Simulation summary

Sr2GeS4 (Pnma) by r²SCAN+rVV10 => nearest-neighbour bond length d(Ge–S) 2.20 Å, nearest-neighbour bond length d(Sr–S) 2.91 Å
Ba2AlIrO6 (Fm-3m) by r2SCAN => nearest-neighbour bond length d(Al–O) 1.95 Å, nearest-neighbour bond length d(Ir–O) 2.00 Å, nearest-neighbour bond length d(Ba–O) 2.79 Å
PbCuCoF6 (No. 15) by r²SCAN+U => nearest-neighbour bond length d(Cu–F) 1.93 Å, nearest-neighbour bond length d(Co–F) 1.99 Å, nearest-neighbour bond length d(Pb–F) 2.43 Å
BaPd2Zn2 (I4/mmm) by r2SCAN => nearest-neighbour bond length d(Pd–Zn) 2.56 Å, nearest-neighbour bond length d(Ba–Pd) 3.42 Å